Computed values

Task: estimate the B3LYP-D4/C-PCM with no outer waters result for the aqueous [Ge(HO2)2(OH)2(H2O)] complex (trigonal bipyramidal, singlet, ligand bound by 2 O, protonated at O ×2; ligand, in any protonation state: peroxide).
Answer: shortest Ge–O_lig distance 1.849 Å, longest bond length from Ge to the ligand's O 1.866 Å, Ge–OH distance 1.785 Å and Ge–OH₂ distance 2.108 Å